DFT results

| compound | case | functional | remark | result |
|---|---|---|---|---|
| H/Si(110) (H-capped everywhere but the reacting site) | band of the rock of SiH3 bonded to Si (2 modes per cell) at the reacting site before the step SiH3* → SiH* + H2(g) (at two bonded surface atoms (Si-SiH3 and Si-H)), computational cell 1.3 nm² in area | r²SCAN+rVV10 | - | harmonic band position averaged over modes with intensities as weights 524 cm⁻¹; harmonic vibrational frequency upon H-to-D isotopic substitution 415 cm⁻¹ |
| α-cristobalite SiO2(101) with 4.9 single silanols per nm² | band of the O-H stretch of OH bonded to Si (one mode per cell) at the reacting site after the step Mo(CO)6 → Mo(CO)5* + CO, 1.6 nm² cell | PBEsol | such values missed their lab check in r2SCAN+rVV10; the product may have lower forms | wave number (harmonic) 3744 cm⁻¹ |
| β-Si3N4(0001) with 6.0 NH2 and 6.0 NH per nm² | band of the C-H stretch of CH2 bonded to C and N (the lower in wavenumber of 2 such; 4 modes per cell) at the reacting site after the step N-H* + Hf(NEtMe)4 → N-Hf(NEtMe)3* + HNEtMe, 1.5 nm² cell | rev-vdW-DF2 | such values missed their lab check in r2SCAN+rVV10; the product may have lower forms | harmonic band position averaged over modes with intensities as weights 2800 cm⁻¹ |
| hydroxylated m-HfO₂(1̄11) surface (OH coverage: 2.3 nm⁻² terminal, 2.3 nm⁻² bridging) | band of the bend of OH bonded to two Hf (the highest in wavenumber of 3 such; one mode per cell) at the reacting site after the step O-H* + MoO2Cl2 → O-MoO2Cl* + HCl, computational cell 1.3 nm² in area | rev-vdW-DF2 | such values missed their lab check in r2SCAN+rVV10; the product may have lower forms | wave number (harmonic) 1026 cm⁻¹ |